{"compound": "AlScO3", "space_group": "P3m1", "system": "freestanding sheet, 1 layer", "method": "PBE+D3(BJ)", "cleaving energy [J/m^2]": 0.96}